PBEsol run on trigonal Al₃AgTi₂ (P3m1) finished: density of states within about 0.2 eV of the Fermi level = 0.714 states/eV per atom, shear modulus (Hill average) = 36.85 GPa, Young's modulus (Hill average) = 98.96 GPa, elastic constant C11 = 151.2 GPa, elastic constant C12 = 88.75 GPa, elastic constant C13 = 59.19 GPa
PBEsol run on cubic Ga₄SrBa (F4̄3m) finished: density of states within about 0.2 eV of the Fermi level = 0.562 states/eV per atom, shear modulus (Hill average) = 32.12 GPa, Young's modulus (Hill average) = 78.25 GPa, elastic constant C11 = 86.98 GPa, elastic constant C12 = 25.88 GPa, elastic constant C44 = 33.22 GPa